## NiAs-type CrSb (P63/mmc), (10-11) surface
DFT-r2SCAN results
γ_surf: 1.1 J/m2

## Sc4In2O (I4/mmm)
DFT-r2SCAN results
formation energy per atom: -1.3 eV per atom

## B2 RhAl (Pm-3m)
DFT-r2SCAN results
ρ: 8.17 g/cc
E_hull (compound itself excluded from the hull): -177 meV per atom
cohesive energy: 5.68 eV per atom
D(E_F): 0.22 per eV per atom
lab value: density = 8.1 g/cm³ (X-ray)

## NaAg4F5 (I4/m)
DFT-HSE06 results
calculated E_g^dir: 1.80 eV